DFT results

Cs3Rb2AgSb2 (R-3m) by HSE06 -> calculated bandgap 1.49 eV
Y3AgAl3Ge2 (P-62m) by HSE06 -> calculated bandgap 0.00 eV
Ba2Sr2Ag (P4/mmm), on the lattice of Ba2Sr2Cu by rSCAN -> calculated bandgap 0.00 eV
Ca3Al2As4 (C2/c) by DSH -> calculated bandgap 1.88 eV